Within r²SCAN+rVV10, methanol on the bare TiC(100) surface (adsorbed without dissociation, 0.82/nm²) is found to have a minimum O-Ti distance between adsorbate O and surface Ti of 2.25 Å, a largest-magnitude change in C-O bond length on adsorption (signed) of 0.013 Å, a largest-magnitude change in O-H bond length on adsorption (signed) of 0.007 Å and a largest-magnitude change in C-H bond length on adsorption (signed) of -0.004 Å.